Calculated properties

crystal  system  functional  remark  initial-state O 1s binding-energy shift (relative to its element's mean in the defect-free film) [eV]  initial-state O 1s binding-energy shift (relative to the same atom without the defect) [eV]
amorphous InGaZnO4 (cooled at 3 K/ps)  O atom (bonded to 2 In and 1 Zn; to 2 In, 1 Ga and 1 Zn without the defect; 1.60 Å from the defect) at an O vacancy holding two H (charge +2; as one H on metal and a hydroxyl; the missing O was bonded to 1 In, 1 Ga and 2 Zn; nearest metals Ga at 1.9 Å, Zn at 2.1 Å, Zn at 2.5 Å, In at 2.6 Å and Ga at 3.5 Å)  DFT-r2SCAN  not checked against measurements; a learned potential made the glass; includes a lasting rearrangement of the glass; without the cell's charged background, about 0.2 eV higher per unit of positive charge; with the core hole its sign may differ  0.22  -0.09